Calculated properties

the reaction 5 Ti(CH3)2Cp2(g) + 3/2 Si3H8(g) → Ti5Si3(s) + 10 CpH(g) + 5 C2H4(g) + 3 H2(g) + 3/2 SiH4(g) by CCSD(T) with measured sublimation enthalpies and rev-vdW-DF2's formation energy of the solid → reaction enthalpy at 298 K 7.12 eV
amorphous Ga-Zn-O with Ga:Zn = 1:1, O atom (bonded to 1 Ga and 2 Zn; 3.81 Å from the defect) at an O vacancy holding one H (charge +1; as H on metal; the missing O was bonded to 2 Ga and 1 Zn; nearest metals Ga at 1.5 Å, Ga at 2.1 Å, Zn at 2.3 Å, Ga at 3.3 Å and Ga at 3.4 Å) by LAK on r²SCAN geometries (remark: such values missed their lab check; a learned potential made the glass) → quadrupole coupling C_Q of ¹⁷O 4.53 MHz
Al at the Σ5 (210)[001] symmetric tilt grain boundary in bcc W, substituting for W, 1.11 solute atoms per nm² by PBEsol + Landauer transport (remark: the same calculation in r2SCAN missed its lab check on pure metals' clean boundaries; may not be converged) → specific resistance added to the clean boundary's 0.11 fΩ m², specific resistance 1.45 fΩ m², mean electron reflection probability 57.5 %, Landauer conductance per area 0.3975 ×10¹⁵ S/m²
anatase-phase TiO2 (space group I41/amd) with 6.25% of the Ti atoms replaced by Sb (1.8×10²¹ cm⁻³), neutral dopants arranged periodically, cell fixed to the undoped r2SCAN cell by DFT (r2SCAN) (remark: not checked against measurements) → change from spin-orbit coupling in the Fermi level's depth in the band (undoped host with as many electrons in rigid bands) 0.000 eV
regular Si-Si bond + 2 H, near the SiO2/Si0.5Ge0.5(001) interface (Si0.5Ge0.5 strained to Si), z = 1.6 Å into Si0.5Ge0.5, with z = 0 at interface 1 by TASK (remark: one site in one model; one charge is only metastable; the passivant doesn't stay bonded at the defect; the defect moves or rebonds away from this site; its rebonding leaves an atom further out short of a bond; its depth differs with its charge; the same calculation in HSE06 missed its lab check) → transition level above valence band of Si0.5Ge0.5 (+2/+1) -0.78 eV
F on O's site in amorphous In-Zn oxide (In:Zn = 1:3), mean over sites by DD-PBE0 (remark: a learned potential made the glass; not checked against measurements; the sites that gave a value needn't be typical; some of the neutral vacancies are shallow in r2SCAN, and may ionise in a larger cell) → Fermi level, counted upwards from the conduction band minimum, at which the ion takes two electrons and parts into a neutral O vacancy and a distant ion (charge +1) 0.55 eV
superlattice of alternating rutile TiO2 and SiO2 layers in the (101) orientation, layer thicknesses of 3 and 1 cation planes, stress-free P21/c structure, axes labeled as in ideal rutile by PBEsol on r²SCAN+rVV10 geometries (remark: not checked against measurements) → mean Born effective charge of O along a -2.71 e, mean Born effective charge of O along b -2.79 e, mean Born effective charge of O along c -3.21 e
bare Si(100) in the p(2×2) buckled-dimer reconstruction, Ru atom (in O4Ru; bonded to 4 O) of reacted RuO4 (inserted into a surface Si-Si bond), areal coverage of 0.85 per square nanometer by PBEsol ΔSCF on r²SCAN+rVV10 geometries (remark: not checked against measurements; other products may be lower; less sure, as electrons probably drifted into a level that the hole pulls down; about the mean of a spin-split line; less sure for a transition metal in a compound) → core-level Ru 3d5/2 binding-energy shift (relative to Ru bonded to 4 O in gaseous RuO4) -9.42 eV
Zn/Al(110) (single adatom) by transition-state theory on RPBE with r²SCAN+rVV10's prefactor (remark: the same calculation in r2SCAN+rVV10 missed its lab check on barriers; the prefactor is assumed, and may be tenfold off) → rate per path of exchange with a surface atom (25 °C) 1.7e+06 s⁻¹, rate per path of exchange with a surface atom (100 °C) 3.1e+07 s⁻¹, rate per path of exchange with a surface atom (250 °C) 8.7e+08 s⁻¹, rate per path of exchange with a surface atom (400 °C) 5.5e+09 s⁻¹
cleavage of the In–N bond by HF in water for the InCl2(H2O)-NHIn(OH)2(H2O) cluster model of InN, 3 extra explicit H2O, [etchant] = 1 M, incoming ligand coordinates to the metal first by ωB97M-V/SMD//B3LYP-D4 (remark: this method missed its lab check; includes the metal's uptake of water; the metal may hold too few waters; forms with a further bridge, which can be much lower, were left out) → Gibbs energy of the reactant complex relative to the separated reactants (25 °C) -51.1 kJ/mol, Gibbs energy of the first transition state relative to the separated reactants (In-F forms, 25 °C) -24.0 kJ/mol, Gibbs energy of the intermediate relative to the separated reactants (with the bond whole and a new group other than water on the metal, 25 °C) -55.3 kJ/mol, Gibbs energy of the second transition state relative to the separated reactants (In-N breaks and H transfer, 25 °C) 1.6 kJ/mol, Gibbs energy of the product complex relative to the separated reactants (25 °C) -72.0 kJ/mol
Cl-terminated Si0.5Ge0.5(100)-(2×1) with one Cl per dimer atom, etch step (*Si)2SiCl2 + HCl(g) → (*Si)SiCl3 + *SiH (HCl breaking the Si-Si back bond; once the site has reacted with 1 HCl), silicon atom with starting bonds of 2.06 and 2.07 Å to chlorine and 2.36 and 2.38 Å to silicon, losing the 2.38 Å bond, 1.22 nm² simulation cell by HSE06-D3(BJ)//r²SCAN+rVV10 (remark: r2SCAN+rVV10 missed its lab check on barriers; includes the strain of a crowded layer; one random arrangement of the alloy; other bonds change too) → activation barrier (from the adsorbed state) 1.84 eV, transition-state energy (relative to the separated reactants) 1.66 eV, reverse barrier 0.77 eV, overall barrier (largest rise from any state to a later one) 1.84 eV
Si2Cl6* → SiCl2SiCl3* + Cl* on Co/Si-terminated CoSi(100) with 6.8 Cl/nm² preadsorbed, surface cell area 1.17 nm² by RPBE//rev-vdW-DF2 (remark: the reactant is unbound in this method, so this means little) → activation barrier from the adsorbed reactant 3.99 eV
amorphous Si2N2O with 1.7 NH2, 3.4 OH and 3.4 NH per nm², S atom (in CH3O3S, which has no bond to the surface; bonded to 3 O and C; accepting an H bond from N) of reacted MeSO3H (split into CH3O3S (with no bond to the surface) and H (on N)), coverage 0.85 per nm² by r²SCAN ΔSCF on r²SCAN+rVV10 geometries (remark: not checked against measurements; one small patch, and a learned potential made the glass; the surface is metastable, as it has a lower form; other products may be lower) → core-level S 2p3/2 binding-energy shift (relative to S bonded to 3 O and C in gaseous MeSO3H) -2.35 eV, initial-state part of the S 2p3/2 shift (relative to S bonded to 3 O and C in gaseous MeSO3H) -1.15 eV, final-state (screening) part of the S 2p3/2 shift (relative to S bonded to 3 O and C in gaseous MeSO3H) -1.20 eV
Ni(CH2CHCH2)2 adsorbed on the (010) surface of NiSi with mixed Ni/Si termination (lattice parameters b < a < c) by rev-vdW-DF2 (remark: this method missed its lab check; some starts fell apart, so it may be short-lived) → adsorption energy (negative if bound) -3.43 eV, formation energy (against Ni(s), CH4(g) and H2(g)) 3.88 eV
β-Si3N4(0001) surface with 6.0 NH2 and 6.0 NH groups per nm², O atom (in C5H4F3O2, which has no bond to the surface; bonded to C; accepting 2 H bonds from N; one of 2 alike) of reacted trifluoroacetylacetone (enol) (split into C5H4F3O2 (with no bond to the surface) and H (on N)), areal coverage of 0.67 per square nanometer by PBEsol ΔSCF on r²SCAN+rVV10 geometries (remark: not checked against measurements; other products may be lower) → core-level O 1s binding-energy shift (relative to O bonded to C in gaseous Htfac) -3.03 eV
ordered In0.25Al0.75P [P-43m], B_i defect, ordered alloy, elemental reference states for all atomic chemical potentials by hybrid DFT (HSE06) (remark: a lower state may be missing; not checked against measurements) → formation energy with Fermi level in mid gap 3.50 eV, most stable charge with Fermi level in mid gap 1 e, formation energy with Fermi level at valence band top (charge +3) 1.40 eV, formation energy with Fermi level at valence band top (charge +1) 2.29 eV, formation energy with Fermi level at valence band top (charge 0) 4.02 eV, formation energy with Fermi level at valence band top (charge -1) 5.91 eV
InGaZnO4 quenched into the amorphous state at 270 K ps⁻¹, O vacancy holding one H (charge 0; as H on metal; the missing O was bonded to 1 In and 2 Ga; nearest metals Ga at 1.7 Å, Ga at 1.7 Å, Zn at 2.9 Å, In at 3.4 Å and Zn at 3.5 Å) by LAK on r²SCAN geometries (remark: not checked against measurements; a learned potential made the glass; this form is never the stable one in HSE06) → standard deviation of the whole ESR pattern from In, Ga and H hyperfine splittings 386.9 mT, standard deviation of the whole ESR pattern from In, Ga and H hyperfine splittings (without the nucleus that adds most) 10.0 mT, participation ratio of the spin (as a share of a cell of about 170 atoms) 0.043
dried amorphous SiO2, with strained, exposed Si and 1.4 free OH per nm², reaction O-H* + WF6 → O-WF5* + HF (first ligand exchange), 1.45 nm² supercell by r²SCAN+rVV10 (remark: may bind too strongly, as part of the slab is held; one patch of a glass that a learned potential made) → zero-point correction to the activation barrier (from the adsorbed state) -0.05 eV, zero-point correction to the adsorption energy before reaction 0.02 eV
rutile TiO2, (Ga_Ti + Ga_Ti) complex, net charge -2 e by DFT (r2SCAN) → Bader charge of O (mean over 2 atoms 1.3 Å from the defect's centre) -1.20 e, Bader charge of O (mean over 4 atoms 2.5 Å from the defect's centre) -1.18 e, Bader charge of Ti (mean over 2 atoms 3.1 Å from the defect's centre) 2.33 e, Bader charge of O (mean over 4 atoms 3.2 Å from the defect's centre) -1.19 e, Bader charge of Ti (mean over 2 atoms 4.4 Å from the defect's centre) 2.35 e
monoclinic (P21/c) ZrO2 with La on 6.25% of the cation sites and Cl on 3.12% of the anion sites, stress-free, one quasi-random Zr30La2O62Cl2 cell by DFT (LDA) (remark: not checked against measurements) → energy relative to the polar Pca21 phase -36.7 meV per formula unit
otherwise H-covered Ge(001)-2×1, band of the bend of GeH bonded to two Ge (the lower in wavenumber of 2 such; one mode per cell) at the reacting site after the step GeH3* → GeH* + H2(g) (at the two atoms of one dimer (Ge-GeH3 and Ge-H)), 2.6 nm² cell by DFT-PBEsol (remark: not checked against measurements; the product may have lower forms) → infrared intensity (per cell, field normal to the surface) 0.2 km/mol
3R-MoS2 [R3m], Ni on Mo's site by hybrid DFT (HSE06) (remark: less sure for a partly filled d or f shell; a charge may not be stable; this method missed its lab check) → transition level above valence band (-1/-2) 1.02 eV, transition level below conduction band (-1/-2) 0.28 eV
amorphous In-Ga-Zn-O (In:Ga:Zn = 2:1:2), O atom (bonded to 1 In and 2 Ga; 1.97 Å from the defect) at interstitial H (charge +1; as a hydroxyl; nearest metals Zn at 2.5 Å, Zn at 2.5 Å, Ga at 2.5 Å, In at 2.7 Å and In at 3.2 Å) by DFT (r2SCAN) (remark: such values missed their lab check; a learned potential made the glass) → quadrupole coupling C_Q of ¹⁷O 3.57 MHz, field-gradient asymmetry η 0.68
the aqueous cleavage of the Si-N bond of Si(NH2)F2-N(SiH3)2 (a cluster model of silicon nitride) by HO2⁻ (keeping its O-O bond), 3 further explicit waters, etchant at 1 mol/L, associative path by ωB97M-V/SMD//B3LYP-D4 (remark: this method missed its lab check) → electronic energy of the reactant complex relative to the separated reactants -31.2 kJ/mol, electronic energy of the first intermediate relative to the separated reactants (adduct) -108.2 kJ/mol, electronic energy of the second transition state relative to the separated reactants (2 H transfers) -62.2 kJ/mol, electronic energy of the second intermediate relative to the separated reactants (adduct) -80.9 kJ/mol, electronic energy of the third intermediate relative to the separated reactants (adduct) -76.2 kJ/mol, electronic energy of the fourth transition state relative to the separated reactants (2 H transfers) -72.5 kJ/mol